| crystal | system | functional | emission linewidth at room temperature for hole capture by the +3 charge state [eV] |
|---|---|---|---|
| M-type lutetium orthotantalate | Ta self-interstitial (Ta_i) | r2SCAN with HSE06 band edges | 0.61 |